At the HSE06 level, the vacancy-tin pair (V$_{Zn}$–Sn$_{In}$) in monoclinic indium gallium zinc oxide (InGaZnO$_{4}$) in P2/m (Ga and Zn ordered in rows, charge 0, spin 1/2, on the In site with 6 O at a mean 2.19 Å, about C1 symmetry, nucleus: In with 6 O at 2.13 to 2.24 Å, 3.3 Å from the atom with the most spin) (remark: this charge is never the stable one; the isotropic part lacks core polarization) shows an isotropic ¹¹⁵In hyperfine coupling a of -6.56 MHz and an axial ¹¹⁵In hyperfine coupling b (A∥ = a + 2b) of 0.12 MHz. According to DD-PBE0 on HSE06 geometries, a vacancy of In in zinc-blende InP in F-43m (charge 0, spin 1/2, about Cs symmetry, nucleus: In with 4 P at 2.55 to 2.56 Å, 4.33 Å from the atom with the most spin) (remark: a lower, rearranged state exists; the state is in doubt; the isotropic part lacks core polarization) has an isotropic ¹¹⁵In hyperfine coupling a of 160 MHz and an axial ¹¹⁵In hyperfine coupling b (A∥ = a + 2b) of 5.71 MHz.